Computed values

Mn3MoS8 (manganese molybdenum sulfide) (R-3m) by rVV10 (remark: doubtful: the cell and its end members may not have kept one structure) → enthalpy of mixing ΔH_mix from the R-3m end members MnS2 and MoS2 37.91 meV per atom